Computed values

r2SCAN+rVV10 shifted to the HSE06 gap run on CaNpCl6 [R-3] finished: ordinary refractive index at 589 nm = 1.81, c-axis refractive index at 589 nm = 1.82
r²SCAN run on C1 Se2 Te1 Y4 [P2/m] finished: V_zz(C) = -0.62 ×10²¹ V/m², (V_xx − V_yy)/V_zz at the C site = 0.07, V_zz(Te) = 7.10 ×10²¹ V/m², (V_xx − V_yy)/V_zz at the Te site = 0.68
r²SCAN run on YCoIn5 [P4/mmm] finished: PDOS(E_F) of yttrium 4d orbitals per eV per atom of Y = 0.38, PDOS(E_F) of cobalt 3d orbitals per eV per atom of Co = 0.68, PDOS(E_F) of indium 5s orbitals per eV per atom of In = 0.034, PDOS(E_F) of indium 5p orbitals per eV per atom of In = 0.18
r2SCAN+rVV10 run on Pt1 Sb1 Te4 [P2/m] finished: V_zz(Sb) = 7.58 ×10²¹ V/m², (V_xx − V_yy)/V_zz at the Sb site = 0.77, unsigned quadrupole coupling constant (QCC) of Sb = 99.6 MHz, highest nuclear quadrupole resonance frequency of antimony = 27.4 MHz
r²SCAN run on As2 Ba1 Nb1 Ni1 [I-4m2] finished: nearest-neighbour Nb–As distance = 2.51 angstrom, nearest-neighbour Ni–As distance = 2.51 angstrom, nearest-neighbour Ba–As distance = 3.45 angstrom
r2SCAN+U+rVV10 run on F6 H2 Mn1 [C2/c] finished: DOS effective mass m_d* of the conduction band = 14 m_e, CB effective density of states at 300 K = 1.3e+21 per cm³, energy separation to the next conduction band of the same spin = 0.01 eV, exchange splitting between the conduction band minima of the two spin channels = 1.07 eV, hole effective mass = 13 m_e, m_h* (DOS) = 9.9 m_e
r²SCAN run on Ag2 Ga4 Sc3 [C2/m] finished: unscreened Drude plasma frequency ħω_p = 3.47 eV, lowest unscreened intraband plasma energy over electric-field directions = 3.11 eV, first (lowest) plasmon energy = 13.46 eV, plasmonic figure of merit −ε′/ε″ at 633 nm = 0.02, solar absorptivity of the opaque material = 45 %, visible light transmittance of a 10 nm film = 28 %
r²SCAN run on Mn1 O6 Sn1 Te1 [P321], Sn-119 Moessbauer spectrometry finished: Sn Mössbauer shift δ (w.r.t. CaSnO3 or SnO2) = 0.12 mm/s, tin quadrupole splitting Δ = 0.26 mm/s, V_zz(Sn) = -3.17 ×10²¹ V/m², (V_xx − V_yy)/V_zz at the Sn site = 0.15
r²SCAN run on As1 La1 O1 Pd1 [P4/nmm] finished: g(E_F) = 0.37 per eV per atom
r²SCAN run on Sb2 Sc1 Ti3 [I4mm] (remark: metallic, and in good metals electrons carry most of the heat) finished: Pugh's ratio B/G = 1.90, longitudinal acoustic velocity = 5.12 km s⁻¹, shear wave velocity = 2.85 km s⁻¹, average speed of sound = 3.17 km s⁻¹, θ_D = 347 K, glass limit of κ_lat = 0.81 W/m-K
r²SCAN run on ScHf2ZrP4 [P2/m] finished: g(E_F) = 0.38 per eV per atom
r2SCAN+rVV10 run on Cl5 Na1 Sn2 [Pnnm] finished: mean Bader basin volume V_Bader of Na = 9.4 Å³, mean Bader basin volume V_Bader of Sn = 23.9 Å³, mean Bader basin volume V_Bader of Cl = 30.3 Å³
r²SCAN run on Al1 Mn1 Ni14 [P4/mmm] finished: total magnetic moment per atom = 0.8 μ_B/atom
r²SCAN run on Ce1 Na1 Sn1 [P63/mmc] finished: Ce 5d orbital occupancy per atom = 2.2, cerium 5d band centre (filled states only, Fermi level at zero) = -1.69 eV, Ce 4f orbital occupancy per atom = 1.1, cerium 4f band centre (filled states only, Fermi level at zero) = -0.57 eV, Sn 5s orbital occupancy per atom = 1.4, tin 5s band centre (filled states only, Fermi level at zero) = -6.85 eV
r²SCAN run on Ag4 Al2 Ga1 [P3m1] finished: PDOS(E_F) of silver 4d orbitals per eV per atom of Ag = 0.052, PDOS(E_F) of gallium 4s orbitals per eV per atom of Ga = 0.10, PDOS(E_F) of gallium 4p orbitals per eV per atom of Ga = 0.35, PDOS(E_F) of aluminum 3p orbitals per eV per atom of Al = 0.26
r2SCAN+rVV10 run on PbPa2Se6 [P-31m] finished: theoretical minimum direct band gap = 0.92 eV, theoretical energy gap including spin-orbit interaction = 0.66 eV